Formula, Symmetry, Case, Method, Work function [eV]
HfAuAl, P6₃/mmc, "(112̄0) face, slab thickness = 4.4 Å", DFT-PBEsol, 4.59
Nb₅Mo, P4/mmm, "(110) face, slab thickness = 9.2 Å", r2SCAN+SOC, 4.52